Q: What does G₀W₀@r2SCAN (with r2SCAN's spin-orbit coupling added) give for Mg2CdS3 (space group Cmc21)?
A: The theoretical smallest direct gap from G0W0 with spin-orbit coupling is 4.40 eV and the theoretical direct QP gap minus fundamental QP gap (G_0W_0, SOC included) is 0.00 eV.

Q: What does G₀W₀@r2SCAN (with r2SCAN's spin-orbit coupling added) give for KInP (space group C2/m)?
A: The theoretical smallest direct gap from G0W0 with spin-orbit coupling is 1.66 eV and the theoretical direct QP gap minus fundamental QP gap (G_0W_0, SOC included) is 0.31 eV.

Q: What does G₀W₀@r2SCAN give for wurtzite BP?
A: The theoretical smallest direct gap from G0W0 with spin-orbit coupling is 3.80 eV and the theoretical direct QP gap minus fundamental QP gap (G_0W_0, SOC included) is 1.90 eV.

Q: What does G₀W₀@r2SCAN (with r2SCAN's spin-orbit coupling added) give for ordered Mg0.5Hg0.5SiAs2 (space group I-4)?
A: The theoretical smallest direct gap from G0W0 with spin-orbit coupling is 1.53 eV and the theoretical direct QP gap minus fundamental QP gap (G_0W_0, SOC included) is 0.00 eV.

Task: estimate the G₀W₀@r2SCAN (with r2SCAN's spin-orbit coupling added) result for K2HfSi3O9·H2O (space group P212121).
Answer: theoretical smallest direct gap from G0W0 with spin-orbit coupling 8.29 eV and theoretical direct QP gap minus fundamental QP gap (G_0W_0, SOC included) 0.03 eV

Q: What does G₀W₀@r2SCAN (with r2SCAN's spin-orbit coupling added) give for Li2GeS3 (space group P61)?
A: The theoretical smallest direct gap from G0W0 with spin-orbit coupling is 3.90 eV and the theoretical direct QP gap minus fundamental QP gap (G_0W_0, SOC included) is 0.00 eV.

Task: estimate the G₀W₀@r2SCAN (with r2SCAN's spin-orbit coupling added) result for SrAs (space group P-62m).
Answer: theoretical smallest direct gap from G0W0 with spin-orbit coupling 1.93 eV and theoretical direct QP gap minus fundamental QP gap (G_0W_0, SOC included) 0.82 eV

Task: estimate the G₀W₀@r2SCAN (with r2SCAN's spin-orbit coupling added) result for HfTiO2S2 (space group P21).
Answer: theoretical smallest direct gap from G0W0 with spin-orbit coupling 2.86 eV and theoretical direct QP gap minus fundamental QP gap (G_0W_0, SOC included) 0.17 eV

Q: What does G₀W₀@r2SCAN (with r2SCAN's spin-orbit coupling added) give for BaGe2Te5 (space group P1)?
A: The theoretical smallest direct gap from G0W0 with spin-orbit coupling is 1.33 eV and the theoretical direct QP gap minus fundamental QP gap (G_0W_0, SOC included) is 0.39 eV.

Task: estimate the G₀W₀@r2SCAN result for BP4O7N3 (space group Cc).
Answer: theoretical smallest direct gap from G0W0 with spin-orbit coupling 9.12 eV and theoretical direct QP gap minus fundamental QP gap (G_0W_0, SOC included) 0.29 eV

Q: What does G₀W₀@r2SCAN (with r2SCAN's spin-orbit coupling added) give for LaI3 (space group R-3c)?
A: The theoretical smallest direct gap from G0W0 with spin-orbit coupling is 4.55 eV and the theoretical direct QP gap minus fundamental QP gap (G_0W_0, SOC included) is 0.17 eV.

Q: What does G₀W₀@r2SCAN (with r2SCAN's spin-orbit coupling added) give for Rb3Sc(PO4)2 (space group P-3m1)?
A: The theoretical smallest direct gap from G0W0 with spin-orbit coupling is 8.04 eV and the theoretical direct QP gap minus fundamental QP gap (G_0W_0, SOC included) is 0.08 eV.

Q: What does G₀W₀@r2SCAN (with r2SCAN's spin-orbit coupling added) give for ZnBeTe2 (space group Pna21)?
A: The theoretical smallest direct gap from G0W0 with spin-orbit coupling is 2.92 eV and the theoretical direct QP gap minus fundamental QP gap (G_0W_0, SOC included) is 0.00 eV.

Q: What does G₀W₀@r2SCAN (with r2SCAN's spin-orbit coupling added) give for ordered ZnTe0.5S0.5 (space group Cm)?
A: The theoretical smallest direct gap from G0W0 with spin-orbit coupling is 2.29 eV and the theoretical direct QP gap minus fundamental QP gap (G_0W_0, SOC included) is 0.00 eV.

Q: What does G₀W₀@r2SCAN (with r2SCAN's spin-orbit coupling added) give for TlNbO3 (space group P4mm)?
A: The theoretical smallest direct gap from G0W0 with spin-orbit coupling is 3.93 eV and the theoretical direct QP gap minus fundamental QP gap (G_0W_0, SOC included) is 1.28 eV.

Task: estimate the G₀W₀@r2SCAN (with r2SCAN's spin-orbit coupling added) result for Sr2SiB2O7 (space group P-421m).
Answer: theoretical smallest direct gap from G0W0 with spin-orbit coupling 8.37 eV and theoretical direct QP gap minus fundamental QP gap (G_0W_0, SOC included) 0.15 eV

Q: What does G₀W₀@r2SCAN (with r2SCAN's spin-orbit coupling added) give for ordered BaGe2Te1.5Se3.5 (space group F-43m)?
A: The theoretical smallest direct gap from G0W0 with spin-orbit coupling is 2.13 eV and the theoretical direct QP gap minus fundamental QP gap (G_0W_0, SOC included) is 0.00 eV.

Q: What does G₀W₀@r2SCAN (with r2SCAN's spin-orbit coupling added) give for BiNbO4 (space group Pnna)?
A: The theoretical smallest direct gap from G0W0 with spin-orbit coupling is 4.52 eV and the theoretical direct QP gap minus fundamental QP gap (G_0W_0, SOC included) is 0.05 eV.

Task: estimate the G₀W₀@r2SCAN (with r2SCAN's spin-orbit coupling added) result for BaCd2Sb2 (space group Pnma).
Answer: theoretical smallest direct gap from G0W0 with spin-orbit coupling 0.75 eV and theoretical direct QP gap minus fundamental QP gap (G_0W_0, SOC included) 0.19 eV

Q: What does G₀W₀@r2SCAN (with r2SCAN's spin-orbit coupling added) give for NbOCl (space group R3m)?
A: The theoretical smallest direct gap from G0W0 with spin-orbit coupling is 1.28 eV and the theoretical direct QP gap minus fundamental QP gap (G_0W_0, SOC included) is 0.11 eV.

Q: What does G₀W₀@r2SCAN (with r2SCAN's spin-orbit coupling added) give for Na2GeS3 (space group Aea2)?
A: The theoretical smallest direct gap from G0W0 with spin-orbit coupling is 4.44 eV and the theoretical direct QP gap minus fundamental QP gap (G_0W_0, SOC included) is 0.00 eV.

Task: estimate the G₀W₀@r2SCAN (with r2SCAN's spin-orbit coupling added) result for MoTeSe (space group Pnma).
Answer: theoretical smallest direct gap from G0W0 with spin-orbit coupling 1.38 eV and theoretical direct QP gap minus fundamental QP gap (G_0W_0, SOC included) 0.08 eV

Task: estimate the G₀W₀@r2SCAN (with r2SCAN's spin-orbit coupling added) result for Sr2MgTeO6 (space group R-3).
Answer: theoretical smallest direct gap from G0W0 with spin-orbit coupling 5.66 eV and theoretical direct QP gap minus fundamental QP gap (G_0W_0, SOC included) 0.02 eV

Task: estimate the G₀W₀@r2SCAN (with r2SCAN's spin-orbit coupling added) result for Sr8Be2GeSi5B4O28 (space group P-4).
Answer: theoretical smallest direct gap from G0W0 with spin-orbit coupling 7.90 eV and theoretical direct QP gap minus fundamental QP gap (G_0W_0, SOC included) 0.11 eV